{"formula": "AuCu₂GeTe₄", "sg": "I4̄2m, No. 121", "case": "+3% equibiaxial strain in (001)", "xc": "MVS", "N(E) within ~0.2 eV of EF [states/eV per atom]": 0.529}
{"formula": "ZrV₂Se₆", "sg": "P3̄1m, No. 162", "xc": "rev-vdW-DF2", "total magnetic moment per atom [μB/atom]": 0.23}
{"formula": "LiVTe₂", "sg": "P6₃/mmc, No. 194", "xc": "DFT (PBEsol)", "C13 [GPa]": 31.83, "C33 [GPa]": 80.73, "C44 [GPa]": 33.81, "Poisson's ratio (Hill)": 0.233, "isotropic aggregate VP [km/s]": 4.033, "speed of sound (shear waves, polycrystal) [km/s]": 2.380}
{"formula": "Y₂PbC", "sg": "P6₃/mmc, No. 194", "case": "using the Y₂SnC cell parameters", "xc": "DFT (PBEsol)", "C33 [GPa]": 164.4, "C44 [GPa]": 49.11, "Poisson's ratio (Hill)": 0.253, "isotropic aggregate VP [km/s]": 4.574, "speed of sound (shear waves, polycrystal) [km/s]": 2.631, "elastic Debye temperature θD [K]": 311.4}
{"formula": "Ba3CaHf2Se8", "sg": "P-3m1", "xc": "HSE06 hybrid DFT", "formation energy from the elements [eV atom⁻¹]": -1.80}
{"formula": "Mg₂CoAl", "sg": "P6₃/mmc, No. 194", "case": "using the Mg₂PtAl cell parameters", "xc": "HSE06 hybrid DFT", "B0 [GPa]": 55}
{"formula": "LaH₂Br", "sg": "R3̄m, No. 166", "xc": "r2SCAN+rVV10", "hole effective mass (harmonic mean over directions) [m₀]": 0.563}
{"formula": "LaTi₂FeO₆", "sg": "R3, No. 146", "xc": "LDA+U", "N(E) within ~0.2 eV of EF [states/eV per atom]": 0.629, "electron spin polarization in an energy window around EF [%]": -63.95, "largest local magnetic moment (spin contribution) [μ_B]": 3.511}
{"formula": "Rb2CdGeSe4", "sg": "I-4", "xc": "DFT (PBEsol)", "calculated electronic band gap [eV]": 1.47}
{"formula": "Cs₂CdF₄", "sg": "I4/mmm, No. 139", "xc": "HSEsol", "atomic volume [Å3/atom]": 20.5}
{"formula": "WNbCN", "sg": "P4/mmm", "xc": "r2SCAN meta-GGA", "N(E) within ~0.4 eV of EF [states/eV per atom]": 0.496}
{"formula": "LaCrC₂", "sg": "Amm2, No. 38", "case": "P = 8 GPa", "xc": "DFT (PBEsol)", "remark": "doubtful: the average over energy may be far from the value at the Fermi level itself, and can even change the other way", "N(E) within ~0.2 eV of EF [states/eV per atom]": 0.402}